We ran r²SCAN on the (120) surface of LiCu2PS4 (space group Pmn21) and found that its γ_surf is 0.3 J/m2. When a NiCo3Sn6Te6(010) slab (space group P1) is calculated with r²SCAN, the γ_surf is 0.6 J/m2.